r²SCAN-D4//ωB97X-D3(BJ) run on the gas-phase dissociative electron attachment e⁻ + WPhCl5 → WCl5 + Ph⁻ (remark: not checked against measurements) finished: thermodynamic threshold energy at 0 K = 0.67 eV
HSE06 (relaxed in HSE06) run on single N-for-O substitution in an amorphous oxide with cation composition In:Ga:Zn = 2:1:2, parent site O, CN = 4: Ga (1.82 Å), In (2.17, 2.27, 2.31 Å) (remark: a learned potential made the glass; not checked against measurements, and a related check on crystals missed; one site in one model) finished: energy change on filling the oxygen vacancy from ½N₂ (charge 0 before and -1 after, Fermi level at the conduction band edge, negative if favourable) = -0.30 eV, energy change on filling the oxygen vacancy from ½N₂ (charge +2 before and -1 after, Fermi level at the conduction band edge, negative if favourable) = -0.37 eV
r²SCAN with semicore states run on amorphous In-Ga-Zn oxide (In:Ga:Zn = 1:1:2), O atom (bonded to 2 In and 2 Zn at 1.91 to 2.20 Å), defect-free, quenched sample 3 (remark: such values missed their lab check; a learned potential made the glass; the sign means little, as η is near 1) finished: C_Q(¹⁷O) = -1.80 MHz
r2SCAN run on HfO2 (space group Pca21), Si on Hf's site next to interstitial H, charge +1, C1 symmetry, atom: the defect's H, with 1 O and 1 Hf as neighbours finished: largest principal self-force constant with all other atoms frozen = 41.6 eV/Å², middle eigenvalue of the on-site force-constant matrix with all other atoms held fixed = 5.08 eV/Å², on-site force constant along the softest direction (all other atoms fixed) = 1.15 eV/Å², harmonic zero-point energy difference (H minus D) = 89 meV
PBE0-D3(BJ)//ωB97X-D3(BJ) run on gas-phase oxidative addition of CH₃OH to Pt(CH₃)₂ to form PtH(CH₃O)(CH₃)₂ (remark: the same calculation in ωB97M-V missed its lab check on transition metals' reaction enthalpies) finished: ΔH_rxn at 298 K = -2.2 kJ mol⁻¹
LC-ωPBE-D3(BJ)/SMD//B3LYP-D4 with no outer waters run on ligand exchange between [WO₃(OH)]⁻ and H₂O₂ yielding [WO₂(O₂)(OH)]⁻ and H₂O in aqueous solution, ligand, in any protonation state: peroxide (remark: not checked against measurements, and ωB97M-V/SMD's mean absolute error on binding constants is 8.1 log units) finished: log K at 25 °C = 4.3
LDA run on tetragonal (P42/nmc) ZrO₂:Be with Be at a cation-site fraction of 3.12% and compensating V_O at an O-site fraction of 1.56%, +2% biaxial strain relative to the polar phase's (001) plane, lowest-energy orientation for this phase, one Zr₃₁BeO₆₃ SQS cell (remark: the same calculation in r2SCAN+rVV10 missed its lab check; the tetragonal cell is distorted, and is tetragonal only on average) finished: mean static relative permittivity at constant strain = 30.5, strain-clamped static relative permittivity normal to the film, fourfold axis perpendicular to the film normal = 35.1, ε_min^S (static, smallest principal value) = 18.3, intermediate principal component of the static permittivity tensor (clamped) = 34.4, maximum principal value of the clamped static dielectric tensor (constant strain) = 39.0
one-shot HSE06 on r²SCAN+rVV10 orbitals and geometries run on unsupported (100) nanosheet comprising 5 cationic layers of m-ZrO₂ (P21/c), pristine surface (remark: this method missed its lab check; the k-mesh can miss a band edge) finished: bulk-based ionization potential (IP) of the surface with higher E_vac = 8.51 eV, ionization energy (IE) from the bulk VBM to the lower of the two faces' vacuum levels = 8.24 eV
PBEsol ΔSCF on r²SCAN+rVV10 geometries run on bare Mo(110), O atom (in O2Ru; bonded to Ru, and to 3 Mo of the surface; one of 2 alike) of reacted RuO4 (split into ORu (on Mo) and 3 × O (on Mo)), coverage 0.89 per nm² (remark: its lab check passed, but had no case like this; other products may be lower) finished: O 1s BE (vs. EF, one-point calibration to experiment) = 530.87 eV
harmonic transition-state theory on rev-vdW-DF2 run on reaction CHOH* → CH* + OH* on Ir(111) precovered with 7.8 CH per nm², surface cell area 1.03 nm² (remark: this method missed its lab check on clean surfaces' barriers) finished: log10(kf/s⁻¹) at 200 °C = 5.3, log10(kf/s⁻¹) at 300 °C = 6.5, log10(kf/s⁻¹) at 400 °C = 7.4, log10 of the reverse rate constant in s⁻¹ at 300 °C, per site at unit coverages = 6.1
RPBE//rev-vdW-DF2 run on an adlayer of CO on Ru(10-15), 1.35 nm² cell finished: mean adsorption energy (per adsorbate, negative for favorable adsorption) at a surface density of 0.7 nm⁻² = -1.42 eV, mean adsorption energy (per adsorbate, negative for favorable adsorption) at a surface density of 3.0 nm⁻² = -1.57 eV, mean adsorption energy (per adsorbate, negative for favorable adsorption) at a surface density of 5.9 nm⁻² = -1.59 eV, mean adsorption energy (per adsorbate, negative for favorable adsorption) at a surface density of 8.9 nm⁻² = -1.49 eV, mean adsorption energy (per adsorbate, negative for favorable adsorption) at a surface density of 11.8 nm⁻² = -1.22 eV, mean adsorption energy (per adsorbate, negative for favorable adsorption) at a surface density of 14.8 nm⁻² = -0.88 eV
ωB97M-V//ωB97X-D3(BJ) run on the gas-phase ion-pair formation e⁻ + AuCl(CNMe) → AuCl⁻ + CNMe⁺ + e⁻, CNMe: methyl isocyanide (remark: not checked against measurements) finished: thermodynamic threshold energy at 0 K = 12.09 eV
RPBE//rev-vdW-DF2 run on reaction Rh(acac)3* + H* → Rh(acac)2* + Hacac* on Rh(111) precovered with 7.6 H per nm², 1.57 nm² cell, Hacac: acetylacetone (enol), acac: acetylacetonate (remark: the barrier may be too high, as the path starts above the reactants' lowest state; DFT didn't follow the whole path) finished: activation energy Ea (reference: reactants adsorbed separately) = 1.69 eV
r²SCAN+rVV10//rev-vdW-DF2 run on Hf(NH₂)(HI)I₂ on the Hf/N-terminated (100) surface of HfN (remark: the same calculation in rev-vdW-DF2 missed its lab check; the program warned about an electronic state) finished: formation energy referenced to solid Hf and gas-phase HI, NH₃ and H₂ = -7.74 eV
RPBE + defect scattering theory run on tetragonal zirconium trialuminide (space group #139), point defect Si_Al, D0_23-ordered, aluminum site at Wyckoff 4e (remark: not checked against measurements) finished: isotropic average of the dilute-limit defect resistivity per at.% = 3.45 μΩ cm per at.%
HSE06-D3(BJ)//r²SCAN+rVV10 with a CCSD(T) cluster correction run on Si(110) surface with each topmost Si atom bonded to one H atom, etch step (*Si)SiF3 + HF(g) + NH3(g) → *SiH + NH3(g) + SiF4(g) (HF breaking the last Si-Si back bond, with NH3 as the proton's relay; once the site has reacted with 2 HF), 1.25 nm² surface cell (remark: not checked against measurements; may include the relief of strain in an etched pit) finished: reaction energy ΔEr (free reactants → free products) = -2.66 eV, energy of the adsorbed products relative to the separated reactants = -3.07 eV, energy required to desorb both gaseous products = 0.41 eV